Calculated properties

compound  symmetry  system  functional  remark  E_surf [J m-2]
(110)-oriented cubic lanthanum dihydride surface  -  4.0 Å thick layer  LDA  doubtful: it includes the strain energy of another functional's geometry  1.01
(10-10)-oriented palladium(II) selenide surface  P6_3/mmc, #194  13.3 Å thick layer  PBEsol  -  0.62
(010)-oriented NiPdSi2 surface  Pmc2_1, #26  11.7 Å thick layer  PBEsol  -  2.02
(11-20)-oriented copper indium sulfide surface  P3m1, #156  5.9 Å thick layer  PBE+D3(BJ)  doubtful: it includes the strain energy of another functional's geometry  0.55
Zr2CS MAX phase  P63/mmc  (11-20) surface, 8.5 Å film  r2SCAN  doubtful: it includes the strain energy of another functional's geometry  2.37
(100)-oriented InAg surface  C2/m, #12  12.2 Å thick layer  PBE  -  0.43
(001)-oriented ordered Sc0.6Al0.4N surface  Immm, #71  22.8 Å thick layer  MACE-MPA-0+D3(BJ) (machine-learned potential)  -  3.14
(010)-oriented NiHfGeSi surface  P2_1/m, #11  7.3 Å thick layer  PBE  doubtful: it includes the strain energy of another functional's geometry  1.64
(111)-oriented CaF2-type cobalt disilicide surface  -  9.3 Å thick layer  r2SCAN  -  1.73
(001)-oriented B1 scandium nitride surface  -  6.8 Å thick layer  r2SCAN+D3(BJ)  -  1.70
(110)-oriented Au2MnBa surface  P4/mmm, #123  7.3 Å thick layer  RPBE  doubtful: it includes the strain energy of another functional's geometry  0.15
(100)-oriented NiRuGe2 surface  P2_1, #4  4.8 Å thick layer  r2SCAN+rVV10  -  1.74
(010)-oriented orthorhombic tungsten diphosphide surface  -  5.6 Å thick layer  PET-OMAD-S (machine-learned potential)  -  1.35
(001)-oriented cotunnite-type barium bromide surface  -  19.7 Å thick layer  PET-OMat-S (machine-learned potential)  -  0.16
(100)-oriented PdPt4 surface  C2/m, #12  4.0 Å thick layer  PW91  doubtful: it includes the strain energy of another functional's geometry  1.98
(010)-oriented BaSb2 surface  C2/m, #12  12.9 Å thick layer  PBEsol  doubtful: it includes the strain energy of another functional's geometry  0.40
(100)-oriented VTiGe2Si2 surface  C2, #5  6.2 Å thick layer  LDA  doubtful: it includes the strain energy of another functional's geometry  1.97
Mg3Cu5  Amm2  (010) surface, 12.0 Å film  EAM (force field)  -  1.27
In2Ga3P2As3  Imm2  (010) surface, 8.1 Å film  PBEsol  -  0.67
Cs5ClBr4  I4/m  (100) surface, 5.6 Å film  PET-OMAD-S (machine-learned potential)  -  0.11
Na4SnS4  P-421c  (001) surface, 13.9 Å film  PBE  doubtful: it includes the strain energy of another functional's geometry  0.40
Si2CGe  P3m1  (11-20) surface, 6.8 Å film  PET-OMat-S (machine-learned potential)  -  0.36
ZnCdSe2  R3m  (11-20) surface, 8.3 Å film  Stillinger-Weber (force field)  -  0.83
(11-20)-oriented hexagonal molybdenum phosphide surface  -  9.7 Å thick layer  PBE  -  2.39